1. Si2CrMo2N5 (R3m): PBE (remark: not the ground state) total magnetic moment per atom 0.00 Bohr magnetons per atom
2. VTi2WO8 (C222): SCAN total magnetic moment per atom 0.23 Bohr magnetons per atom
3. ZrAl3-type Pd3Mn, AFM stacking of FM (001) layers: PBE total magnetic moment per atom 0.00 Bohr magnetons per atom
4. VTiW2O8 (Immm): r2SCAN (remark: not the ground state) total magnetic moment per atom 0.24 Bohr magnetons per atom
5. VHfN2 (P4/mmm): PBE (remark: not the ground state; doubtful) total magnetic moment per atom 0.34 Bohr magnetons per atom
6. Co7Fe (Cmm2): PBE total magnetic moment per atom 1.73 Bohr magnetons per atom
7. Mn2SeTe (P-6m2), biaxially strained by -1% in the (11-20) plane: LDA total magnetic moment per atom 0.00 Bohr magnetons per atom
8. ZnCoTe2 (P-4m2), biaxially strained by -1.5% in the (001) plane: B3LYP total magnetic moment per atom 0.00 Bohr magnetons per atom
9. Ni2CoMn (Pmmm), ε_[001] = +1%, uniaxial: r2SCAN total magnetic moment per atom 0.00 Bohr magnetons per atom
10. Al4ZnNiMn2 (Pmmm), biaxially strained by -1.5% in the (001) plane: PBE total magnetic moment per atom 0.57 Bohr magnetons per atom
11. MoVSeTe3, freestanding sheet, in-plane strain: +1.2%, biaxial: PBEsol total magnetic moment per atom 0.14 Bohr magnetons per atom
12. MoWNb2O8 (C2/m), biaxially strained by +2.4% in the (100) plane: PBE total magnetic moment per atom 0.09 Bohr magnetons per atom